DFT results

With r2SCAN meta-GGA, we obtain for missing O atom with N added, near the boundary of amorphous HfO$_2$ on amorphous SiO$_2$ (5.5 Å into the amorphous HfO2 from interface 1) (remark: one site in one model; shallow levels aren't counted; the passivant doesn't stay bonded at the defect; the defect moves or rebonds away from this site; includes a wider rearrangement of the stack; a more oxidized form may be more stable) a stable charge state at the a-HfO$_2$ VBM of 5 e and a stable charge state at the CBM of amorphous HfO$_2$ of -1 e.
Calculations on missing O atom with F added, near the boundary of amorphous HfO$_2$ on amorphous Al$_2$O$_3$ (1.9 Å into the amorphous HfO2 from interface 1) with r2SCAN meta-GGA (remark: one site in one model; shallow levels aren't counted; a nearby site is lower; a lower state of another sort isn't counted) yield a stable charge state at the a-HfO$_2$ VBM of 1 e and a stable charge state at the CBM of amorphous HfO$_2$ of -1 e.